First-principles data

Calculations on MoNbSi in P3m1, trigonal with GGA-PBEsol yield a density ρ of 7.441 g/cm³, a mean nearest-neighbor separation of 2.529 Å, a lattice parameter a of 3.190 Å, a cell length c of 5.493 Å and a mean Mo-site bond distance (CN = 6) of 2.595 Å.